Simulation summary

DFT (LDA) gives ordered Hf₂.₅Zr₀.₅Co (Cm) (remark: doubtful: it includes the strain energy of another functional's geometry) an energy of mixing from Zr3Co and Hf3Co in the Cmcm structure of 0.796 meV/atom.